{"formula": "Pt₃Pd₂Ga", "sg": "#12", "case": "(010) surface plane, slab thickness = 12.5 Å", "xc": "DFT-PBEsol", "calculated E_gap [eV]": 0.00}
{"formula": "RuPdZnGa", "sg": "F-43m", "xc": "DFT-HSE06", "mean density of states in a window of roughly ±0.2 eV centred on E_F [states/eV per atom]": 0.264, "average Fermi velocity [10⁵ m/s]": 8.289}
{"formula": "hafnium diselenide", "sg": "#29", "xc": "DFT-HSE06", "a-axis length [Å]": 6.647, "b-axis lattice constant [Å]": 6.338, "lattice parameter c [Å]": 6.430, "D_calc [g/cc]": 8.250, "average distance from each atom to its closest neighbor [Å]": 2.633, "average nearest-neighbor distance around Hf (CN = 7) [Å]": 2.730, "expt.": "HfSe2 (P-3m1): density 7.46 g/cm³"}
{"formula": "BaPdSbO₆", "sg": "#149", "case": "neutral Pdᵢ center, calculated in a cell of 27 atoms", "xc": "TM", "mean density of states in a window of roughly ±0.4 eV centred on E_F [states/eV per atom]": 0.105}
{"formula": "ZrPdAg", "sg": "#107", "case": "(110) surface plane, slab thickness = 9.8 Å", "xc": "r2SCAN+SOC", "mean density of states in a window of roughly ±0.2 eV centred on E_F [states/eV per atom]": 0.574}
{"formula": "MgTiZn2", "case": "(110) film, about 9 Å thick, with Cd for the outermost Mg", "xc": "DFT-PBEsol", "workfunction [eV]": 4.67}
{"formula": "FeCo3Ni3", "sg": "P63/m", "case": "neutral Co vacancy, 28-atom cell, from the pure elements", "xc": "DFT-PBEsol", "formation energy [eV]": 2.14}
{"formula": "K₂LiScCl₆", "sg": "#87", "case": "Tl_K center, 1 of 10 replaced", "xc": "DFT-r2SCAN", "energy of substitution [eV]": 2.13}
{"formula": "SnGe7", "sg": "Imm2", "case": "neutral Ge vacancy (site 5 of 7), 32-atom cell, Ge-rich", "xc": "PET-MAD-S 1.6 (machine-learned potential)", "formation energy [eV]": 1.88}
{"formula": "D022 NbPd₃", "sg": "#139", "xc": "DFT (LDA)", "mean density of states in a window of roughly ±0.4 eV centred on E_F [states/eV per atom]": 0.522}
{"formula": "Mg7In2Ga2", "sg": "C2/m", "case": "(100) surface, 3.4 Å film", "xc": "DFT-r2SCAN", "workfunction [eV]": 3.52}
{"formula": "magnesium orthosilicate", "sg": "#164", "case": "In_Si center, 1 of 6 replaced", "xc": "DFT-r2SCAN", "a-axis length [Å]": 5.948, "lattice parameter c [Å]": 4.884, "doped-site bond distance d_avg, averaged over the 4 nearest neighbours [Å]": 2.036, "ΔV_atom/V_atom [%]": 2.562}
{"formula": "RbICl", "sg": "#2", "case": "Ca_Rb center, 1 of 10 replaced", "xc": "DFT-PBEsol", "energy of substitution [eV]": -1.26}
{"formula": "HfNb3Mo2N6", "sg": "P3m1", "xc": "DFT-PBEsol", "mean density of states in a window of roughly ±0.4 eV centred on E_F [states/eV per atom]": 0.381, "polycrystalline shear modulus in the Voigt-Reuss-Hill approximation [GPa]": 166.0, "Young's modulus (Voigt–Reuss–Hill average) [GPa]": 427.5, "C11 [GPa]": 590.3, "C12 [GPa]": 211.6, "C13 [GPa]": 203.7}
{"formula": "Sr₂AuO₂Cl", "sg": "#166", "xc": "DFT-HSE06", "calculated E_gap [eV]": 3.95}
{"formula": "CaZnO₂", "sg": "#62", "case": "Lu_Ca center, 1 of 8 replaced", "xc": "DFT-HSE06", "energy of substitution [eV]": 0.25}